DFT results

Crystal & System & Theory & Sulfur–oxygen bond length [Å] & d(S–Ru_surf) [Å] & Perpendicular height above the outermost heavy atom of the adsorbate-free substrate [Å] \\
\hline
bare Ru(0001) & S atom (bonded to 2 O, and to Ru of the surface) of intact adsorbed SO2, coverage 0.99 per nm² & r2SCAN+rVV10 & 1.57 & 2.35 & 2.2 \\